compound; space group; case; method; remark; magnetization M [μ_B/atom]
InSnCrH6; P-6m2; -; r²SCAN+rVV10; -; 0.1
CoAg8; I4/mmm; -; BEEF-vdW; -; 0.2
Co2Rh2NiAg; Amm2; -; DFT-r2SCAN; -; 1.1
Fe5Ir4; I4/mmm; +3.6% shear strain between [110] and [001]; DFT-r2SCAN; not the ground state; 1.6
Mn2SSe2; R-3m; -; r²SCAN+rVV10; -; 1.6
WCrNi6; Pmm2; +1% [010] uniaxial strain; vdW-DF2; -; 0.0
BaGdGe2; Cmcm; -; DFT-r2SCAN; -; 2.0
Fe5Co4Pt; P4/mmm; +3.6% uniaxial strain along [001], other dimensions held; DFT (LDA); -; 2.1
L10 PtMn; -; -; DFT-HSE06; -; 0.0
Cu2MnGaSe4; I-42m; -; v2-sregTM; -; 0.5
Ce2GeCl2; P-3m1; -; PBEsol+SOC; -; 0.3
W2VTaS8; Imm2; -; rev-vdW-DF2; -; 0.1
Co3Zn2B2; Cmmm; spins ferromagnetic; optB88-vdW; -; 0.1
Cs2NaFeI6; P-3m1; -; DFT-PBEsol; -; 0.5
Ca3CoO; Pm-3m; -; r²SCAN+SOC; doubtful; 0.2
TaCoNiGa; F-43m; with the lattice vectors of TaCoNiAl; DFT-PBEsol; -; 0.0
DyCuPb; P4/nmm; -; DFT-PBEsol; -; 1.6
FePO4; I41/a; pressurized to 6 GPa; r²SCAN+rVV10; -; 0.8
NaAu3MnTe4; P-43m; on the lattice of NaAu3TiTe4; rMS-RPBEl; -; 0.3
HfZrTiVS8; P2/m; -; r²SCAN+rVV10; -; 0.1
RuGaF6; R-3; -; DFT-PBEsol; -; 0.1
HfZrVS6; Cm; AFM, alternating (110) planes; DFT (LDA); -; 0.0
UPb; I41/amd; -; DFT (LDA); -; 1.3
Fe2CoB2; Immm; pressurized to 10 GPa; DFT (LDA); -; 0.6
NaHoO2; R-3m; -; DFT-PBEsol; -; 1.0
RhCo4; I4/m; -; r²SCAN+SOC; -; 1.7
Cr3Pt5; P4/mmm; with the lattice vectors of V3Pt5; DFT-PBEsol; -; 0.1
Y4FeRuCo2; Pm; (010)-plane biaxial strain: +1.5%, cell clamped out of plane; DFT-r2SCAN; -; 0.4
FeI3; R-3; with the lattice vectors of RuI3; vdW-DF-cx; -; 1.1
CoCuAuNi2; P4mm; (001)-plane biaxial strain: -1.6%; DFT (LDA); -; 0.5
Rb2MnBr4; I4/mmm; with the lattice vectors of Rb2MnCl4; DFT-PBEsol; -; 0.7
RbCrSe2O8; P-3; magnetic ordering: UUD; TASK; -; 0.1